According to r2SCAN meta-GGA, trigonal ZnEuIO$_6$ (space group P312) has a Eu 5d electron count per atom (filled states) of 1.1, an occupied Eu 5d band center relative to the valence band maximum of -3.42 eV, a Eu 4f electron count per atom (filled states) of 6.2, an occupied Eu 4f band center relative to the valence band maximum of -1.11 eV, a Zn 3d electron count per atom (filled states) of 9.9 and an occupied Zn 3d band center relative to the valence band maximum of -4.13 eV.